First-principles data

Crystal; Space group; Theory; Result
PdCrGeO6; P42nm; r²SCAN with spin–orbit coupling; "orbital magnetic moment of palladium with spins along c 0.000 Bohr magnetons; orbital magnetic moment of chromium with spins along c -0.029 Bohr magnetons; local orbital moment on Pd for spin quantisation along the a axis 0.003 Bohr magnetons; local orbital moment on Cr for spin quantisation along the a axis -0.030 Bohr magnetons"
ZrRh5As; P4/mmm; DFT-r2SCAN; DOS(EF) 0.64 per eV per atom
Au6GaSr; R-3m; DFT-r2SCAN; ρ × λ (worst axis) 91.1 ×10⁻¹⁶ Ω m²
C10H8FeN4O2; P-1; r²SCAN+rVV10; average volume per atom 10 Å3/atom